Calculated properties

According to ωB97M-V//ωB97X-D3(BJ), the gas-phase silylation MoBr4 + Si2Cl6 → Mo(SiCl3)Br3 + SiBrCl3 (remark: not checked against measurements) has an activation enthalpy at 298 K relative to the separated reactants on the triplet surface of 171.8 kJ/mol. At the r2SCAN+rVV10//PBE0-D3(BJ) level, the gas-phase reaction Zn(C2H5)2 → ZnH(C2H5) + C2H4 (remark: the same calculation in ωB97M-V missed its lab check on main-group barriers) shows a one-step enthalpy of activation, 298 K of 168.4 kJ/mol. According to PW6B95-D3(BJ)//ωB97X-D3(BJ), the gas-phase abstraction Mo(PhMe)2 + CH3 → Mo(cyclo[C(CH2)CHCHCHCHCH])(PhMe) + CH4 (remark: the same calculation in ωB97M-V missed its lab check on activation energies) has an enthalpic barrier at 298 K from infinitely separated reactants along the doublet reaction path of 38.5 kJ/mol. At the PW6B95-D3(BJ)//ωB97X-D3(BJ) level, the Nb(CH2)(CH3)2Cl2 + CH4 abstraction channel of the gas-phase Nb(CH3)3Cl2 + CH3 reaction (remark: the same calculation in ωB97M-V missed its lab check on activation energies) shows an enthalpic barrier at 298 K from infinitely separated reactants along the doublet reaction path of 21.2 kJ/mol. At the PBE0-D3(BJ)//ωB97X-D3(BJ) level, the gas-phase abstraction Si(CH3)3(N(CH3)2) + O → Si(CH2)(CH3)2(N(CH3)2) + OH (remark: the same calculation in ωB97M-V missed its lab check on activation energies) shows an activation enthalpy at 298 K relative to the separated reactants on the triplet surface of -7.4 kJ/mol. At the PBE0-D3(BJ)//ωB97X-D3(BJ) level, the gas-phase protolysis TiCpCl3 + HBr → TiCpBrCl2 + HCl (remark: the same calculation in ωB97M-V missed its lab check on activation energies) shows a singlet TS enthalpy relative to isolated reactants (T = 298 K) of 41.6 kJ/mol. According to PW6B95-D3(BJ)//ωB97X-D3(BJ), the bimolecular gas-phase exchange MoOCl3 + Zn(C2H5)2 → MoO(C2H5)Cl2 + Zn(C2H5)Cl (remark: not checked against measurements; a lower saddle may exist) has an enthalpic barrier at 298 K from infinitely separated reactants along the doublet reaction path of -21.9 kJ/mol. According to CCSD(T)//ωB97X-D3(BJ), the abstraction Nb(CH3)3Cl2(g) + Cl(g) → Nb(CH2)(CH3)2Cl2(g) + HCl(g) (remark: the same calculation in ωB97M-V missed its lab check on activation energies; its basis overbinds saddles with such heavy atoms, so the barrier is probably too low) has an enthalpic barrier at 298 K from infinitely separated reactants along the doublet reaction path of -14.5 kJ/mol. According to PW6B95-D3(BJ)//ωB97X-D3(BJ), the formation of CuH(CH3)I from CuI and CH4 by gas-phase oxidative addition (remark: the same calculation in ωB97M-V missed its lab check on activation energies) has an activation enthalpy at 298 K relative to the separated reactants on the triplet surface of 346.7 kJ/mol. At the r2SCAN-D4//ωB97X-D3(BJ) level, the abstraction Ga(C2H5)3(g) + Br(g) → Ga(C2H4)(C2H5)2(g) + HBr(g) (remark: the same calculation in ωB97M-V missed its lab check on activation energies; the saddle lies below the separated products) shows an enthalpic barrier at 298 K from infinitely separated reactants along the doublet reaction path of -26.8 kJ/mol. At the CCSD(T)//ωB97X-D3(BJ) level, the gas-phase protolysis BH2CH3 + H2 → BH3 + CH4 (remark: the same calculation in ωB97M-V missed its lab check on activation energies) shows a singlet TS enthalpy relative to isolated reactants (T = 298 K) of 80.5 kJ/mol. According to PBE0-D3(BJ)//ωB97X-D3(BJ), the gas-phase reaction of MoI4 with (CH3)3CNH2 to form Mo((CH3)3CNH)I3 by proton transfer and HI elimination (remark: the same calculation in ωB97M-V missed its lab check on activation energies) has an activation enthalpy at 298 K relative to the separated reactants on the triplet surface of 30.9 kJ/mol.